DFT results

1. 180° domain wall on (010) in polar orthorhombic (Pca21) ZrO₂, no reversal of the tetragonal pattern, no shift of the polar layers, a strained 0% and b strained -1.5% in the plane normal to the polar axis: r²SCAN+rVV10 mean Zr bond length inside a domain 2.154 Å, d_mean(Zr) at the domain wall 2.234 Å, d_mean(Zr) at the domain-wall-motion transition state 2.174 Å